Computed values

crystal & case & functional & remark & initial-state In 1s binding-energy shift (relative to its element's mean in the defect-free film) [eV] & initial-state In 1s binding-energy shift (relative to the same atom without the defect) [eV] \\
\hline
amorphous InGaZnO4 of low density (5.53 g/cm³) & In atom (neighbours O at 2.04, 2.15, 2.22 and 2.35 Å; H at 1.72 Å; nearest metal Ga at 3.29 Å; 1.72 Å from the defect) at interstitial H (charge -1; as H on metal; nearest metals In at 1.7 Å, Zn at 2.7 Å, In at 2.7 Å, Zn at 3.9 Å and Ga at 3.9 Å) & DFT (r2SCAN) & not checked against measurements; a learned potential made the glass; usually not the lowest form at this charge; includes a lasting rearrangement of the glass; without the cell's charged background, about 0.2 eV higher per unit of positive charge; with the core hole its sign may differ & 0.08 & -0.07 \\